Crystal & Theory & Remark & p-type Schottky barrier [eV] \\
\hline
Pt3Nb on amorphous Al2O3 & r2SCAN with HSE06 band edges & a learned potential made the glass; doubtful & 3.466 \\
Ca3Ni gate electrode on ZrO2 & r2SCAN with HSE06 band edges & a learned potential made the glass; doubtful & 4.383 \\